| Compound | Case | Functional | Remark | Change in work function on coating [eV] |
|---|---|---|---|---|
| adsorbate-free Ta(110) surface | ordered monolayer of the carboxylic acid C13H23F3O2 (R-COOH → RCOO* + ½ H2, R = 12,12,12-trifluorododecyl), 4.35 molecules per nm², 1 per cell | optB88-vdW on rev-vdW-DF2 geometries | this kind of calculation missed its lab check; such changes were mostly too negative; noisy by about 0.05 eV; a carboxylate has bent over, and binds through its carbon too | -0.27 |